Relaxed structures from a DFT study of interstitial H near the interface of pseudomorphic Al0.5Ga0.5N on GaN(0001)

They can include metastable forms and reference structures, such as a clean host or a free molecule. Learned potentials proposed many of the starting structures, and made any amorphous part.

A periodic cell (Al80Ga240HN320, net moment 1 μB), relaxed in HSE06:
641
Lattice="12.7344 11.0283 0 -12.7344 11.0283 0 0 0 25.6158" pbc="T T T"
N 0.001 1.839 0.725
N -4.778 4.594 0.681
N -1.591 4.596 0.725
N 1.589 4.594 0.68
N 4.777 4.596 0.725
N -6.37 7.351 0.681
N -3.183 7.354 0.725
N -0.003 7.351 0.68
N 3.185 7.354 0.724
N 6.365 7.351 0.68
N -11.141 10.111 0.726
N -7.962 10.108 0.681
N -4.775 10.111 0.725
N -1.595 10.109 0.68
N 1.593 10.111 0.725
N 4.773 10.109 0.68
N 7.961 10.111 0.725
N 11.14 10.108 0.681
N -9.554 12.865 0.68
N -6.366 12.868 0.726
N -3.187 12.866 0.681
N 0.001 12.868 0.725
N 3.181 12.866 0.68
N 6.369 12.868 0.725
N 9.548 12.865 0.681
N -4.778 15.623 0.681
N -1.591 15.625 0.726
N 1.589 15.623 0.681
N 4.777 15.625 0.726
N -3.182 18.382 0.726
N -0.003 18.379 0.681
N 3.185 18.382 0.726
Ga -3.189 3.674 1.334
Ga 0.004 3.679 1.346
Ga 3.178 3.673 1.332
Ga -4.781 6.431 1.334
Ga -1.588 6.436 1.346
Ga 1.586 6.43 1.332
Ga 4.78 6.436 1.346
Ga -9.547 9.193 1.347
Ga -6.373 9.188 1.334
Ga -3.18 9.193 1.346
Ga -0.006 9.188 1.332
Ga 3.188 9.194 1.345
Ga 6.362 9.188 1.333
Ga 9.555 9.193 1.347
Ga -7.965 11.945 1.334
Ga -1.598 11.945 1.333
Ga 4.77 11.945 1.333
Ga 11.137 11.945 1.334
Ga -11.138 11.95 1.347
Ga -4.771 11.951 1.347
Ga 1.596 11.951 1.346
Ga 7.963 11.951 1.347
Ga -6.363 14.708 1.347
Ga -3.189 14.702 1.334
Ga 0.004 14.708 1.348
Ga 3.178 14.702 1.334
Ga 6.371 14.708 1.347
Ga -4.781 17.459 1.334
Ga -1.588 17.465 1.348
Ga 1.586 17.459 1.334
Ga 4.78 17.465 1.348
Ga -0.006 20.216 1.334
N -3.186 3.675 3.295
N 0 3.677 3.301
N 3.182 3.675 3.293
N -4.778 6.433 3.295
N -1.592 6.434 3.301
N 1.589 6.431 3.293
N 4.777 6.434 3.301
N -9.55 9.191 3.304
N -6.37 9.189 3.295
N -3.184 9.191 3.301
N -0.004 9.19 3.293
N 3.185 9.192 3.301
N 6.366 9.189 3.293
N 9.552 9.191 3.303
N -11.142 11.948 3.303
N -7.962 11.946 3.295
N -4.775 11.949 3.303
N -1.595 11.948 3.293
N 1.593 11.95 3.302
N 4.773 11.948 3.293
N 7.96 11.949 3.303
N 11.14 11.946 3.295
N -6.366 14.706 3.304
N -3.187 14.704 3.295
N 0.001 14.706 3.304
N 3.181 14.704 3.296
N 6.368 14.706 3.304
N -4.778 17.461 3.295
N -1.591 17.463 3.304
N 1.589 17.46 3.296
N 4.776 17.463 3.304
N -0.003 20.217 3.295
Ga -0.002 1.837 3.93
Ga -4.775 4.596 3.934
Ga -1.593 4.595 3.93
Ga 1.592 4.594 3.93
Ga 4.773 4.595 3.93
Ga -6.367 7.353 3.934
Ga -3.185 7.352 3.93
Ga -0.001 7.353 3.93
Ga 3.182 7.352 3.926
Ga 6.367 7.353 3.934
Ga -11.145 10.109 3.931
Ga -7.959 10.11 3.934
Ga -4.778 10.109 3.93
Ga -1.594 10.111 3.93
Ga 1.59 10.11 3.926
Ga 4.777 10.111 3.93
Ga 7.957 10.109 3.93
Ga 11.143 10.11 3.934
Ga -9.551 12.867 3.933
Ga -6.369 12.866 3.931
Ga -3.184 12.868 3.934
Ga -0.002 12.866 3.931
Ga 3.184 12.867 3.934
Ga 6.366 12.866 3.93
Ga 9.551 12.867 3.934
Ga -4.776 15.624 3.934
Ga -1.594 15.623 3.931
Ga 1.592 15.624 3.934
Ga 4.774 15.623 3.931
Ga -3.186 18.38 3.931
Ga 0 18.381 3.934
Ga 3.182 18.38 3.931
N -0.002 1.837 5.89
N -4.776 4.596 5.893
N -1.593 4.595 5.891
N 1.591 4.59 5.886
N 4.773 4.596 5.891
N -6.368 7.352 5.893
N -3.185 7.353 5.891
N -0.002 7.352 5.886
N 3.183 7.352 5.885
N 6.366 7.353 5.892
N -11.144 10.109 5.891
N -7.96 10.109 5.892
N -4.778 10.11 5.89
N -1.598 10.113 5.886
N 1.59 10.11 5.885
N 4.779 10.113 5.886
N 7.959 10.11 5.89
N 11.142 10.109 5.892
N -9.551 12.865 5.892
N -6.369 12.867 5.891
N -3.185 12.868 5.892
N -0.002 12.866 5.891
N 3.183 12.866 5.893
N 6.367 12.867 5.89
N 9.55 12.867 5.893
N -4.777 15.624 5.893
N -1.594 15.623 5.891
N 1.591 15.623 5.893
N 4.774 15.623 5.891
N -3.185 18.38 5.891
N -0.001 18.38 5.893
N 3.182 18.38 5.891
Ga -3.184 3.677 6.525
Ga -0.002 3.675 6.523
Ga 3.183 3.675 6.523
Ga -4.776 6.434 6.525
Ga -1.592 6.434 6.524
Ga 1.591 6.429 6.512
Ga 4.772 6.434 6.524
Ga -9.553 9.19 6.524
Ga -6.369 9.19 6.525
Ga -3.186 9.191 6.523
Ga -0.005 9.193 6.512
Ga 3.186 9.193 6.511
Ga 6.367 9.191 6.524
Ga 9.55 9.19 6.524
Ga -11.144 11.947 6.524
Ga -7.96 11.947 6.525
Ga -4.777 11.948 6.524
Ga -1.594 11.949 6.524
Ga 1.59 11.946 6.524
Ga 4.776 11.949 6.523
Ga 7.958 11.948 6.524
Ga 11.142 11.947 6.525
Ga -6.369 14.705 6.525
Ga -3.185 14.705 6.525
Ga -0.002 14.704 6.525
Ga 3.183 14.705 6.525
Ga 6.366 14.705 6.525
Ga -4.777 17.462 6.525
Ga -1.594 17.461 6.524
Ga 1.591 17.461 6.525
Ga 4.774 17.461 6.524
Ga -0.001 20.218 6.525
N -3.184 3.677 8.483
N -0.004 3.672 8.484
N 3.184 3.672 8.482
N -4.776 6.434 8.483
N -1.592 6.434 8.486
N 1.59 6.412 8.462
N 4.772 6.434 8.486
N -9.553 9.189 8.485
N -6.37 9.19 8.482
N -3.19 9.191 8.484
N -0.02 9.201 8.462
N 3.201 9.201 8.464
N 6.371 9.191 8.482
N 9.55 9.19 8.485
N -11.144 11.946 8.485
N -7.96 11.946 8.482
N -4.778 11.948 8.485
N 1.59 11.945 8.486
N 7.958 11.948 8.485
N 11.141 11.946 8.482
N -1.596 11.952 8.482
N 4.777 11.952 8.482
N -6.37 14.705 8.485
N -3.186 14.706 8.483
N -0.002 14.704 8.485
N 3.182 14.704 8.483
N 6.367 14.706 8.485
N -4.777 17.462 8.483
N -1.594 17.461 8.485
N 1.591 17.461 8.483
N 4.774 17.461 8.485
N -0.001 20.218 8.482
Ga -0.003 1.835 9.118
Ga -4.775 4.597 9.116
Ga -1.593 4.595 9.118
Ga 1.591 4.588 9.112
Ga 4.772 4.595 9.118
Ga -6.368 7.353 9.115
Ga -3.185 7.352 9.118
Ga 0.006 7.357 9.109
Ga 3.174 7.356 9.112
Ga 6.366 7.354 9.115
Ga -11.145 10.108 9.118
Ga -7.96 10.109 9.116
Ga -4.781 10.109 9.118
Ga -1.6 10.114 9.112
Ga 1.589 10.101 9.112
Ga 4.782 10.114 9.112
Ga 7.959 10.109 9.118
Ga 11.143 10.109 9.116
Ga -9.55 12.865 9.116
Ga -6.37 12.866 9.118
Ga -3.186 12.869 9.115
Ga -0.003 12.865 9.118
Ga 3.183 12.866 9.115
Ga 6.366 12.868 9.118
Ga 9.551 12.867 9.115
Ga -4.777 15.625 9.116
Ga -1.594 15.623 9.118
Ga 1.591 15.624 9.116
Ga 4.773 15.623 9.118
Ga -3.186 18.38 9.118
Ga 0 18.381 9.115
Ga 3.181 18.379 9.118
H 1.59 8.271 10.022
N -0.004 1.836 11.079
N -4.775 4.596 11.074
N -1.599 4.589 11.079
N 1.592 4.595 11.072
N 4.774 4.589 11.079
N -0.016 7.344 11.091
N 3.196 7.341 11.097
N -6.368 7.354 11.073
N -3.193 7.35 11.079
N 6.373 7.353 11.074
N -11.147 10.108 11.079
N -7.959 10.11 11.073
N -4.78 10.107 11.079
N -1.593 10.111 11.072
N 1.588 10.127 11.097
N 4.777 10.111 11.072
N 7.955 10.107 11.079
N 11.143 10.11 11.073
N -9.55 12.867 11.073
N -6.37 12.863 11.078
N -3.183 12.868 11.073
N -0.006 12.87 11.079
N 3.186 12.872 11.074
N 6.363 12.865 11.079
N 9.551 12.865 11.073
N -4.775 15.624 11.074
N -1.597 15.624 11.078
N 1.592 15.625 11.074
N 4.773 15.624 11.078
N -3.186 18.38 11.078
N 0.001 18.382 11.073
N 3.179 18.379 11.079
Ga -3.189 3.672 11.716
Ga 0 3.676 11.706
Ga 3.18 3.674 11.716
Ga -4.783 6.432 11.717
Ga -1.607 6.425 11.713
Ga 1.588 6.425 11.724
Ga 4.791 6.425 11.713
Ga -9.551 9.191 11.705
Ga -6.371 9.189 11.716
Ga -3.184 9.191 11.706
Ga -0.01 9.192 11.724
Ga 3.19 9.194 11.713
Ga 6.364 9.188 11.716
Ga 9.552 9.191 11.705
Ga -11.142 11.948 11.705
Ga -7.963 11.945 11.716
Ga -4.774 11.948 11.705
Ga -1.596 11.947 11.716
Ga 4.772 11.947 11.716
Ga 7.959 11.948 11.705
Ga 11.139 11.945 11.716
Ga 1.592 11.966 11.713
Ga -6.365 14.702 11.706
Ga -3.187 14.703 11.716
Ga -0.001 14.709 11.706
Ga 3.181 14.706 11.716
Ga 6.367 14.706 11.705
Ga -4.776 17.46 11.717
Ga -1.591 17.463 11.705
Ga 1.588 17.461 11.716
Ga 4.775 17.463 11.705
Ga -0.004 20.217 11.716
N -3.216 3.658 13.684
N 0.029 3.694 13.661
N 3.153 3.659 13.684
N -4.808 6.416 13.684
N -1.566 6.448 13.666
N 1.56 6.415 13.689
N 4.809 6.448 13.666
N -9.521 9.208 13.66
N -6.399 9.173 13.684
N -3.154 9.208 13.661
N -0.032 9.174 13.689
N 3.214 9.209 13.665
N 6.336 9.173 13.684
N 9.58 9.208 13.66
N -7.99 11.93 13.684
N -1.623 11.93 13.684
N 4.744 11.93 13.685
N 11.111 11.93 13.684
N -11.113 11.965 13.66
N -4.745 11.965 13.66
N 1.621 11.97 13.667
N 7.988 11.965 13.66
N -6.337 14.721 13.661
N -3.215 14.687 13.684
N 0.029 14.723 13.661
N 3.153 14.688 13.684
N 6.396 14.722 13.66
N -4.806 17.444 13.684
N 1.56 17.445 13.684
N -1.562 17.48 13.66
N 4.804 17.48 13.66
N -0.031 20.202 13.684
Ga 0.001 1.839 14.279
Al -4.778 4.594 14.266
Ga -1.592 4.594 14.282
Al 1.589 4.593 14.268
Ga 4.778 4.594 14.282
Al -6.37 7.352 14.266
Ga -3.185 7.354 14.282
Al -0.004 7.351 14.267
Ga 3.187 7.353 14.28
Al 6.367 7.352 14.268
Ga -11.141 10.111 14.278
Al -7.961 10.109 14.265
Ga -4.774 10.111 14.279
Al -1.595 10.11 14.268
Ga 1.593 10.113 14.28
Al 4.774 10.11 14.268
Ga 7.96 10.111 14.279
Al 11.14 10.109 14.265
Al -9.553 12.865 14.265
Ga -6.365 12.867 14.279
Al -3.186 12.866 14.265
Ga 0 12.87 14.282
Al 3.183 12.868 14.268
Ga 6.368 12.868 14.279
Al 9.548 12.865 14.265
Al -4.777 15.623 14.266
Ga -1.591 15.626 14.279
Al 1.59 15.623 14.266
Ga 4.777 15.626 14.279
Ga -3.181 18.382 14.279
Al -0.002 18.38 14.265
Ga 3.185 18.382 14.279
N 0.028 1.855 16.237
N -4.809 4.577 16.162
N -1.564 4.611 16.239
N 1.558 4.576 16.163
N 4.803 4.611 16.239
N -6.401 7.334 16.162
N -0.034 7.333 16.163
N 6.335 7.334 16.164
N -3.157 7.369 16.239
N 3.212 7.369 16.238
N -11.115 10.126 16.237
N -7.992 10.091 16.162
N -4.748 10.126 16.237
N -1.626 10.091 16.163
N 1.619 10.127 16.238
N 4.743 10.091 16.163
N 7.987 10.126 16.237
N 11.109 10.091 16.162
N -9.584 12.848 16.162
N -3.217 12.848 16.162
N 3.151 12.849 16.164
N 9.517 12.848 16.162
N -6.339 12.883 16.237
N 0.027 12.884 16.239
N 6.395 12.883 16.237
N -4.809 15.605 16.162
N -1.564 15.64 16.237
N 1.558 15.605 16.162
N 4.803 15.64 16.237
N -3.156 18.397 16.237
N -0.033 18.362 16.162
N 3.211 18.397 16.237
Ga -3.194 3.671 16.806
Al 0.004 3.679 16.802
Ga 3.174 3.67 16.806
Ga -4.786 6.428 16.806
Al -1.588 6.436 16.802
Ga 1.582 6.428 16.805
Al 4.78 6.436 16.802
Al -9.546 9.194 16.801
Ga -6.377 9.185 16.805
Al -3.18 9.194 16.802
Ga -0.01 9.185 16.805
Al 3.188 9.194 16.801
Ga 6.358 9.185 16.807
Al 9.555 9.194 16.801
Ga -7.969 11.942 16.805
Ga -1.602 11.943 16.807
Ga 4.766 11.943 16.807
Ga 11.132 11.942 16.805
Al -11.138 11.95 16.801
Al -4.771 11.951 16.801
Al 1.596 11.951 16.802
Al 7.963 11.951 16.801
Al -6.362 14.707 16.802
Ga -3.194 14.699 16.805
Al 0.004 14.708 16.802
Ga 3.174 14.7 16.806
Al 6.372 14.708 16.801
Ga -4.785 17.456 16.806
Al -1.587 17.465 16.801
Ga 1.582 17.457 16.805
Al 4.78 17.465 16.801
Ga -0.01 20.214 16.805
N 0.033 3.696 18.696
N -1.559 6.453 18.696
N 4.809 6.453 18.696
N -9.518 9.21 18.695
N -3.15 9.21 18.696
N 3.217 9.21 18.695
N 9.584 9.21 18.696
N -11.109 11.967 18.695
N -4.742 11.967 18.696
N 1.625 11.967 18.696
N 7.992 11.967 18.696
N -6.334 14.724 18.696
N 0.033 14.725 18.696
N 6.4 14.724 18.696
N -1.558 17.482 18.696
N 4.809 17.482 18.696
N -3.216 3.658 18.765
N 3.151 3.658 18.765
N -4.808 6.415 18.765
N 1.559 6.415 18.765
N -6.4 9.172 18.765
N -0.032 9.172 18.765
N 6.335 9.172 18.765
N -7.991 11.929 18.765
N -1.624 11.929 18.765
N 4.743 11.929 18.765
N 11.11 11.929 18.765
N -3.216 14.686 18.765
N 3.151 14.687 18.765
N -4.807 17.443 18.765
N 1.559 17.444 18.765
N -0.032 20.201 18.765
Ga 0.008 1.843 19.334
Al -4.782 4.592 19.334
Ga -1.584 4.6 19.334
Al 1.585 4.592 19.333
Ga 4.783 4.6 19.334
Al -6.374 7.349 19.334
Al -0.007 7.349 19.333
Al 6.361 7.349 19.334
Ga -3.176 7.357 19.334
Ga 3.191 7.357 19.334
Ga -11.135 10.114 19.334
Al -7.966 10.106 19.333
Ga -4.768 10.114 19.334
Al -1.598 10.106 19.334
Ga 1.599 10.114 19.334
Al 4.769 10.106 19.334
Ga 7.967 10.114 19.334
Al 11.136 10.106 19.333
Al -9.557 12.863 19.333
Ga -6.36 12.871 19.334
Al -3.19 12.863 19.334
Ga 0.008 12.872 19.334
Al 3.177 12.864 19.334
Ga 6.375 12.872 19.334
Al 9.544 12.863 19.334
Al -4.782 15.62 19.334
Ga -1.584 15.629 19.334
Al 1.585 15.621 19.334
Ga 4.783 15.629 19.334
Ga -3.176 18.386 19.334
Al -0.006 18.378 19.333
Ga 3.191 18.386 19.334
N -4.811 4.575 21.226
N 1.556 4.575 21.226
N -6.403 7.332 21.226
N -0.036 7.332 21.226
N 6.332 7.332 21.226
N -7.995 10.089 21.226
N -1.627 10.089 21.226
N 4.74 10.089 21.226
N 11.107 10.089 21.226
N -9.586 12.846 21.226
N -3.219 12.847 21.226
N 3.148 12.847 21.226
N 9.515 12.846 21.226
N -4.811 15.603 21.226
N 1.556 15.604 21.226
N -0.036 18.361 21.226
N 0.03 1.856 21.295
N -1.562 4.613 21.295
N 4.805 4.613 21.295
N -3.154 7.37 21.295
N 3.213 7.37 21.295
N -11.113 10.127 21.295
N -4.746 10.127 21.295
N 1.621 10.127 21.295
N 7.989 10.127 21.296
N -6.338 12.884 21.295
N 0.03 12.884 21.295
N 6.397 12.884 21.296
N -1.562 15.641 21.296
N 4.805 15.641 21.296
N -3.154 18.398 21.295
N 3.213 18.398 21.295
Ga -3.194 3.671 21.863
Al 0.005 3.679 21.865
Ga 3.173 3.671 21.863
Ga -4.786 6.428 21.863
Al -1.587 6.437 21.865
Ga 1.581 6.428 21.863
Al 4.78 6.436 21.865
Al -9.546 9.194 21.865
Ga -6.378 9.185 21.864
Al -3.179 9.194 21.865
Ga -0.011 9.185 21.863
Al 3.188 9.194 21.865
Ga 6.356 9.185 21.863
Al 9.556 9.194 21.865
Ga -7.97 11.942 21.863
Ga -1.603 11.942 21.863
Ga 4.765 11.942 21.863
Ga 11.132 11.942 21.863
Al -11.138 11.951 21.865
Al -4.771 11.951 21.865
Al 1.596 11.951 21.865
Al 7.964 11.951 21.865
Al -6.363 14.708 21.865
Ga -3.194 14.699 21.864
Al 0.005 14.708 21.865
Ga 3.173 14.699 21.864
Al 6.372 14.708 21.865
Ga -4.786 17.456 21.863
Al -1.587 17.465 21.865
Ga 1.581 17.456 21.864
Al 4.78 17.465 21.865
Ga -0.011 20.213 21.864
N -3.218 3.657 23.822
N 0.035 3.697 23.76
N 3.149 3.657 23.822
N -4.81 6.414 23.822
N 1.557 6.414 23.822
N -1.557 6.454 23.76
N 4.81 6.454 23.76
N -9.516 9.211 23.76
N -6.402 9.171 23.822
N -3.149 9.211 23.76
N -0.035 9.171 23.822
N 3.218 9.211 23.76
N 6.333 9.171 23.822
N 9.586 9.211 23.76
N -7.993 11.928 23.822
N -1.626 11.928 23.822
N 4.741 11.928 23.822
N 11.108 11.928 23.822
N -11.108 11.968 23.76
N -4.741 11.968 23.76
N 1.626 11.968 23.76
N 7.994 11.968 23.76
N -6.332 14.725 23.76
N -3.218 14.685 23.822
N 0.035 14.725 23.76
N 3.149 14.685 23.822
N 6.402 14.725 23.76
N -4.81 17.442 23.822
N 1.557 17.442 23.823
N -1.557 17.482 23.76
N 4.81 17.482 23.76
N -0.034 20.199 23.822
Ga 0.005 1.841 24.389
Al -4.78 4.593 24.398
Ga -1.587 4.599 24.388
Al 1.588 4.593 24.397
Ga 4.78 4.599 24.388
Al -6.371 7.351 24.398
Ga -3.179 7.356 24.388
Al -0.004 7.351 24.397
Ga 3.188 7.356 24.388
Al 6.363 7.35 24.397
Ga -11.138 10.113 24.389
Al -7.963 10.108 24.398
Ga -4.771 10.113 24.389
Al -1.596 10.108 24.397
Ga 1.597 10.113 24.388
Al 4.771 10.108 24.397
Ga 7.964 10.113 24.389
Al 11.139 10.108 24.398
Al -9.555 12.864 24.397
Ga -6.362 12.87 24.389
Al -3.188 12.865 24.397
Ga 0.005 12.87 24.389
Al 3.179 12.865 24.397
Ga 6.372 12.87 24.389
Al 9.547 12.865 24.398
Al -4.78 15.622 24.398
Ga -1.587 15.627 24.389
Al 1.588 15.622 24.398
Ga 4.78 15.627 24.389
Ga -3.179 18.384 24.389
Al -0.004 18.379 24.398
Ga 3.188 18.384 24.389
